Calculated properties

Crystal & Space group & System & Functional & Result \\
\hline
half-Heusler sodium zinc antimonide & - & - & r²SCAN+D3(BJ) & formation energy -0.37 eV/atom \\
SnGe3C2 & P3m1 & at 7.5 GPa & WC & theoretical energy gap 0.00 eV \\